compound & symmetry & case & theory & remark & result \\
\hline
ZnO & - & platinum-for-zinc substitution (PtZn), charge -1, spin 1/2, about Cs symmetry, nucleus: Zn with 4 O at 1.98 to 1.99 Å, 2.85 Å from the atom with the most spin, mean of 2 alike & DD-PBE0 on HSE06 geometries & the sign means little, as η is near 1 & ⁶⁷Zn electric quadrupole coupling e²qQ/h 6.27 MHz \\
beta-Ga$_{2}$O$_{3}$ & C2/m & zinc-for-gallium substitution paired with a titanium-for-gallium substitution (ZnGa–TiGa), charge +1, spin 1/2, on the Ga site with 4 O at a mean 1.84 Å and the Ga site with 6 O at a mean 2.00 Å, about C1 symmetry, nucleus: Zn with 4 O at 1.90 to 1.99 Å, part of the defect, 1.99 Å from the atom with the most spin & HSE06 & - & ⁶⁷Zn electric quadrupole coupling e²qQ/h 21.3 MHz; electric field gradient asymmetry parameter 0.76; site spin magnetisation (Voronoi-cell integration) 0.003 electrons; PAW-sphere s spin population of the atom -0.003 electrons; p-orbital spin population in the atom's PAW sphere -0.005 electrons; d-orbital spin population in the atom's PAW sphere 0.010 electrons \\